Task: estimate the HSE06 result for Nb on the Hf site (Nb_Hf) (site 1 of 3) in trigonal HfTaC2 (P3m1, no. 156) (substitution level 1/9) (remark: doubtful: it includes the strain energy of another functional's geometry).
Answer: substitution energy E_sub 0.94 eV

Q: What does LDA give for a (0001)-oriented surface of hexagonal Co (cobalt metal) (P6/mmm, no. 191) (5.6 Å thick film)?
A: The net magnetic moment μ is 1.66 μB per atom.